First-principles data

- indium aluminum phosphide In2AlP3 [Imm2], (010) slab, 12.2 Å thick film: HSE06@PBE electron affinity 3.77 eV
- α-SnO [P4/nmm], 2D sheet, 2 ML: PBE+D3 electron affinity 3.28 eV; vs measured: SnO (P4/nmm): electron affinity 3.8 eV (printed film about 4 nm thick, UPS)
- (11-20)-oriented H2Cd2O2BrCl surface [P3m1], 7.4 Å thick film: PBEsol electron affinity 4.26 eV
- (100)-oriented Si3CGe2 surface [I-4m2], 3.6 Å thick film: LDA electron affinity 4.29 eV
- (010)-oriented ordered Ga0.5Al0.5N surface [Cm], 4.8 Å thick film: PBE electron affinity 3.90 eV
- SnGe2Sb6Te12, sheet: HSE06@PBE electron affinity 4.05 eV
- (001)-oriented ordered Hf0.5Ti0.5O2 surface [P2/c], 7.6 Å thick film: PBEsol electron affinity 3.72 eV
- ordered In0.5Ga0.5Se0.5Te0.5 [R3m], 2D sheet, 1-layer-thick film: HSE06@PBE (remark: doubtful) electron affinity 3.42 eV